{"formula": "Ti2Au", "sg": "No. 139", "xc": "PBEsol", "D_calc [g/cm3]": 9.799, "nearest-neighbor distance averaged over all atoms [Å]": 2.799, "unit cell dimension a [Å]": 2.985, "c [Å]": 11.14, "mean Au-site bond distance (CN = 8) [Å]": 2.822}
{"formula": "RbB3S5", "sg": "No. 1", "case": "same cell size and shape as KB3S5", "xc": "HISS+SOC", "calculated VBM–CBM gap [eV]": 4.03}
{"formula": "VNO2F6", "sg": "No. 65", "case": "2 GPa", "xc": "vdW-DF2", "calculated minimum vertical band gap [eV]": 2.800}
{"formula": "ordered LiZnAs0.5P0.5", "sg": "No. 8", "xc": "MACE-MPA-0+D3(BJ) (machine-learned potential)", "atomic volume [Å³ per atom]": 15.4}
{"formula": "LaPdTe", "sg": "No. 187", "xc": "HSE12", "calculated VBM–CBM gap [eV]": 0.00}
{"formula": "Pd5In2Cu", "sg": "No. 139", "xc": "HSE06", "atomic volume [Å³ per atom]": 15.7}
{"formula": "Pt8NiAg", "sg": "No. 10", "xc": "r2SCAN", "total magnetic moment per atom [μB/atom]": 0.21}
{"formula": "Ba3Zn2", "sg": "No. 164", "xc": "PBEsol", "resistivity–mean free path product in the basal plane [10⁻¹⁶ Ω m²]": 15.32, "c-axis resistivity scaling figure of merit (ρ0λ) [10⁻¹⁶ Ω m²]": 21.98, "isotropic Poisson ratio (VRH)": 0.266, "speed of sound (longitudinal, polycrystalline) [km s⁻¹]": 2.560, "polycrystalline transverse sound velocity [km s⁻¹]": 1.445, "Debye characteristic temperature from elastic data [K]": 142.5}